According to r²SCAN, Ba$_3$Sr$_2$Mg$_3$ [Immm] has a magnetic moment of 0.02 μB per atom.
According to r²SCAN, Ba$_2$AlIr$_3$O$_{12}$ [R-3m] has a magnetic moment of 0.00 μB per atom.
At the r2SCAN+U level, Li4CuCo5O12 [C2/m] shows a magnetic moment of 0.00 μB per atom.
According to r²SCAN, FeNi$_{14}$Al [Amm2] has a magnetic moment of 0.74 μB per atom.
According to r²SCAN, Ta$_2$V$_4$In$_3$C$_3$ [C2/c] has a magnetic moment of 0.00 μB per atom.
At the r2SCAN+U level, La$_3$NiAl$_2$O$_9$ [P-3m1] shows a magnetic moment of 0.07 μB per atom.
According to r²SCAN, Sc4CoAg [F-43m] has a magnetic moment of 0.03 μB per atom.
At the r²SCAN level, K2NpSnO6 [Fm-3m] shows a magnetic moment of 0.00 μB per atom.
At the r2SCAN+rVV10 level, C$_5$H$_{11}$GdO$_8$ [P2$_1$/m] shows a magnetic moment of 0.28 μB per atom.
According to r²SCAN, RbCoNp$_2$S$_4$ [Cmcm] has a magnetic moment of 0.75 μB per atom.
According to r²SCAN, V$_2$S$_3$ [C2/c] has a magnetic moment of 0.80 μB per atom.
At the r²SCAN level, BaNp(PO$_4$)$_2$ [C2/c] shows a magnetic moment of 0.00 μB per atom.
According to r²SCAN, ordered Zr$_{1.5}$Ti$_{1.5}$Au [Pmm2] has a magnetic moment of 0.00 μB per atom.
According to r2SCAN+U+rVV10, Cs$_2$MoBrCl$_6$ [P-1] has a magnetic moment of 0.10 μB per atom.
According to r2SCAN+rVV10, K4UNp3S8 [R-3m] has a magnetic moment of 0.94 μB per atom.
According to r2SCAN+rVV10, Na2PaPo3 [C2/m] has a magnetic moment of 0.00 μB per atom.
At the r²SCAN level, Rb$_4$LiNp$_3$O$_{12}$ [Im-3m] shows a magnetic moment of 0.00 μB per atom.
At the r²SCAN level, TlZnCrSe$_3$ [P2$_1$/m] shows a magnetic moment of 0.00 μB per atom.
At the r2SCAN+U level, In$_2$PuO$_6$ [P4$_2$/mnm] shows a magnetic moment of 0.22 μB per atom.
According to r2SCAN+rVV10, RbCaPuCl$_6$ [P-31c] has a magnetic moment of 0.56 μB per atom.
According to r²SCAN, Li2PaNpN4 [I-4m2] has a magnetic moment of 0.00 μB per atom.
At the r²SCAN level, W$_2$Mn$_3$Fe [R-3m] shows a magnetic moment of 0.00 μB per atom.
According to r2SCAN+rVV10, Rb2Pa2UTe6 [C2/m] has a magnetic moment of 0.55 μB per atom.
According to r²SCAN, V3CrRu4 [Pmmm] has a magnetic moment of 0.55 μB per atom.
At the r²SCAN level, In$_2$AlCrSe$_6$ [C2/c] shows a magnetic moment of 0.00 μB per atom.
According to r2SCAN+U, AgMnO3 [P4/mbm] has a magnetic moment of 0.00 μB per atom.
At the r²SCAN level, SrSc$_2$Ni$_9$ [R-3m] shows a magnetic moment of 0.19 μB per atom.
At the r²SCAN level, CuCrZrS4 [Imma] shows a magnetic moment of 0.00 μB per atom.
According to r²SCAN, FeRhPd$_2$ [P4mm] has a magnetic moment of 1.23 μB per atom.
At the r²SCAN level, NiRhPtZn [I-4m2] shows a magnetic moment of 0.44 μB per atom.
At the r²SCAN level, LaUO$_2$(CN$_2$) [Cm] shows a magnetic moment of 0.00 μB per atom.
At the r²SCAN level, Na5Co2S5 [I4mm] shows a magnetic moment of 0.00 μB per atom.